crystal & symmetry & system & theory & mean atomic volume [A^3/atom] \\
\hline
NaLuO$_{2}$ & P6$_{3}$/mmc & +2% uniaxial strain along [1-100] & PET-OMAD-S (machine-learned potential) & 13.1 \\